{"formula": "O vacancy in the near-interface region of amorphous Al2O3 on a single WSe2 layer", "case": "1.7 Å into the a-Al2O3 from interface 1", "xc": "HISS", "remark": "one site in one model; a lower structure may be missing; the same calculation in HSE06 missed its lab check", "transition level above valence band of monolayer WSe2 (+2/0) [eV]": 0.23}